{"formula": "WCoRu", "sg": "Imm2", "xc": "r2SCAN", "average volume per atom [Å^3/atom]": 13.6}